Compound; Symmetry; Functional; net spin moment [μ_B/atom]
MnRu2As; Fm-3m, #225; PBEsol; 0.99